Computed values

Formula	Case	Theory	Remark	Result
gas-phase dissociative electron attachment e⁻ + Ta(NtBu)F → TaF + NtBu⁻	-	ωB97M-V//ωB97X-D3(BJ)	not checked against measurements; spin-contaminated	thermochemical onset at 0 K 5.47 eV
amorphous In-Ga-Zn oxide (In:Ga:Zn = 1:1:2)	O atom (bonded to 1 In, 1 Ga and 1 Zn; to 2 In, 1 Ga and 1 Zn without the defect; 2.43 Å from the defect) at an O vacancy holding one H (charge -1; as H on metal; the missing O was bonded to 1 In, 1 Ga and 2 Zn; nearest metals In at 1.7 Å, In at 2.1 Å, Zn at 2.2 Å, Ga at 2.7 Å and Zn at 3.2 Å)	DFT (r2SCAN)	such values missed their lab check; a learned potential made the glass; metals trap two of the electrons, and in HSE06 such forms are almost never as stable as charge +1; includes a lasting rearrangement of the glass	C_Q (e²qQ/h) of ¹⁷O 4.44 MHz; ηQ 0.54
an interstitial N2 molecule in amorphous Ga-Zn oxide (Ga:Zn = 5:1)	at a site beside a void where it rests at charge 0 as an N2 molecule, with N bonded to no metal, and N bonded to Ga at 2.27 Å, Fermi level at the conduction band minimum, against N2 gas	DFT (r2SCAN)	a learned potential made the glass; not checked against measurements; without dispersion; one site in one model	formation energy of the defect in the 0 charge state 0.88 eV
H2 adsorbed on Ru(10-15) precovered with 2.4 (Cp) per nm²	1.69 nm² cell	RPBE//rev-vdW-DF2	the same calculation in rev-vdW-DF2 missed its lab check on clean surfaces; the search may have missed a lower arrangement of the layer	Ead (negative = bound) -0.23 eV